DFT results

formula & system & theory & remark & ¹⁷O quadrupole coupling C_Q (eQV_zz/h) [MHz] \\
\hline
amorphous InGaZnO$_{4}$ quenched at 270 K/ps & O atom (bonded to 1 In, 1 Ga and 2 Zn; 3.23 Å from the defect) at an O vacancy holding two H (charge +2; as one H on metal and a hydroxyl; the missing O was bonded to 1 In, 1 Ga and 2 Zn; nearest metals Ga at 1.8 Å, Zn at 2.1 Å, In at 2.3 Å, Zn at 2.5 Å and Zn at 3.3 Å) & LAK on r2SCAN geometries & such values missed their lab check; a learned potential made the glass; the sign means little, as η is near 1 & -2.74 \\